When V_Ga near the interface of Si3N4 on the polar faces of Al0.25Ga0.75N (3.2 Å into the Al0.25Ga0.75N from interface 1, the metal face, (0001), of Al0.25Ga0.75N against Si3N4, site bonded to 4 N) is calculated with HISS (remark: one site in one model; a metastable level in HSE06; the defect moves or rebonds away from this site; includes a wider rearrangement of the stack; the same calculation in HSE06 missed its lab check), the thermodynamic charge-state transition energy (+3/+2) from the valence band top of Al0.25Ga0.75N is 1.60 eV. When an Al vacancy near the interface of SiO2 on the polar faces of Al0.25Ga0.75N (3.9 Å into the Al0.25Ga0.75N from interface 2, the N face, (000-1), of Al0.25Ga0.75N against SiO2, at a site bonded to 4 N) is calculated with TASK (remark: one site in one model; the defect moves or rebonds away from this site; not converged with the cell's size; the same calculation in HSE06 missed its lab check), the thermodynamic charge-state transition energy (+3/0) from the valence band top of Al0.25Ga0.75N is 0.32 eV.